crystal	system	theory	remark	result
amorphous Ga2O3 (a-Ga2O3)	Ga atom (bonded to 5 O; to 4 O without the defect; 2.39 Å from the defect) at interstitial H (charge -1; as a hydroxyl; nearest metals Ga at 2.4 Å, Ga at 2.5 Å, Ga at 2.8 Å, Ga at 3.0 Å and Ga at 3.0 Å)	LAK on r²SCAN geometries	such values missed their lab check; a learned potential made the glass; metals trap two of the electrons; includes a lasting rearrangement of the glass	⁷¹Ga quadrupolar coupling constant C_Q 17.7 MHz
a-GaZnO (Ga:Zn = 5:1)	Ga atom (bonded to 4 O at 1.80 to 1.85 Å), non-defective cell, melt-quench realization 7	LAK on r²SCAN geometries	such values missed their lab check; a learned potential made the glass	⁷¹Ga quadrupolar coupling constant C_Q 13.1 MHz
a-InGaO (In:Ga = 1:2)	Ga atom (bonded to 6 O; to 5 O without the defect; 3.04 Å from the defect) at an O vacancy (charge +2; the missing O was bonded to 1 In and 2 Ga; nearest metals Ga at 1.7 Å, Ga at 2.0 Å, In at 2.5 Å, Ga at 3.0 Å and Ga at 3.0 Å)	HSE06 on r²SCAN geometries	such values missed their lab check; a learned potential made the glass	⁷¹Ga quadrupolar coupling constant C_Q 22.5 MHz
a-InGaO (In:Ga = 1:5)	Ga atom (bonded to 5 O; to 6 O without the defect; 2.17 Å from the defect) at an O vacancy (charge +2; the missing O was bonded to 3 Ga; nearest metals Ga at 1.7 Å, Ga at 2.1 Å, Ga at 2.2 Å, Ga at 2.5 Å and Ga at 3.3 Å)	r2SCAN	such values missed their lab check; a learned potential made the glass	⁷¹Ga quadrupolar coupling constant C_Q 23.9 MHz; asymmetry parameter η of the electric field gradient tensor 0.18
a-GaZnO (Ga:Zn = 2:1)	Ga atom (neighbours O at 1.80, 1.87 and 1.90 Å; H at 1.60 Å; nearest metal Ga at 2.83 Å; 1.6 Å from the defect) at an O vacancy holding one H (charge +1; as H on metal; the missing O was bonded to 2 Ga and 2 Zn; nearest metals Ga at 1.7 Å, Ga at 2.2 Å, Zn at 2.5 Å, Zn at 2.5 Å and Zn at 2.9 Å)	HSE06 on r²SCAN geometries	such values missed their lab check; a learned potential made the glass	⁷¹Ga quadrupolar coupling constant C_Q -21.8 MHz; asymmetry parameter η of the electric field gradient tensor 0.78
a-In–Ga–Zn–O with cation ratio In:Ga:Zn = 1:4:1	Ga atom (bonded to 5 O; 3.21 Å from the defect) at an O vacancy (charge +2; the missing O was bonded to 3 In and 1 Ga; nearest metals In at 2.4 Å, In at 2.5 Å, In at 2.5 Å, Ga at 2.5 Å and Ga at 3.2 Å)	LAK on r²SCAN geometries	such values missed their lab check; a learned potential made the glass; includes a lasting rearrangement of the glass	⁷¹Ga quadrupolar coupling constant C_Q -30.6 MHz
amorphous Ga-Zn oxide (Ga:Zn = 1:1)	Ga atom (neighbours O at 1.82, 1.85 and 1.94 Å; H at 1.63 Å; nearest metal Ga at 2.92 Å; 1.63 Å from the defect) at an O vacancy holding two H (charge 0; as two H on metals; the missing O was bonded to 2 Ga and 1 Zn; nearest metals Ga at 1.8 Å, Zn at 2.0 Å, Zn at 3.0 Å, Zn at 3.1 Å and Ga at 3.2 Å)	r2SCAN	such values missed their lab check; a learned potential made the glass; includes a lasting rearrangement of the glass	⁷¹Ga quadrupolar coupling constant C_Q 15.1 MHz; asymmetry parameter η of the electric field gradient tensor 0.46
a-In–Ga–Zn–O with cation ratio In:Ga:Zn = 2:3:1	Ga atom (neighbours O at 1.82, 1.82, 1.84 and 1.93 Å; nearest metal Ga at 3.27 Å; 2.44 Å from the defect) at interstitial H (charge +1; as a hydroxyl; nearest metals Ga at 2.4 Å, Ga at 2.7 Å, Ga at 2.7 Å, Ga at 3.4 Å and In at 3.5 Å)	HSE06 on r²SCAN geometries	such values missed their lab check; a learned potential made the glass	⁷¹Ga quadrupolar coupling constant C_Q 16.9 MHz; asymmetry parameter η of the electric field gradient tensor 0.45